Calculated properties

triclinic B$_{2}$ClLaO$_{4}$ (space group P$\bar{1}$, #2)
functional: r2SCAN
stiffness coefficient c$_{11}$: 235 GPa
stiffness coefficient c$_{12}$: 62.6 GPa
stiffness coefficient c$_{13}$: 25.8 GPa
stiffness coefficient c$_{22}$: 186 GPa
stiffness coefficient c$_{23}$: 31.2 GPa
stiffness coefficient c$_{33}$: 104 GPa